At the PET-MAD-S 1.6 (machine-learned potential) level, YRhC2 [Amm2] (remark: without LO-TO splitting) shows a highest zone-center phonon frequency of 1425 cm-1.
According to DFT-PBEsol, monoclinic Ba2LaZrO6 [C2/m] (at 8 gigapascals) has a density of states within about 0.2 eV of the Fermi level of 0.790 states/eV per atom.